First-principles data

## diamond-cubic germanium, titanium interstitial defect, at the measured lattice, charge +1, spin 3/2, about Td symmetry, nucleus: Ge with 4 Ge at 2.45 Å, 8.49 Å from the atom with the most spin, mean of 12 alike
PBEsol on HSE06 geometries results
remark: the isotropic part lacks core polarization
⁷³Ge Fermi contact hyperfine interaction: -0.58 MHz
⁷³Ge dipolar hyperfine constant T (A∥ = a_iso + 2T): 0.00 MHz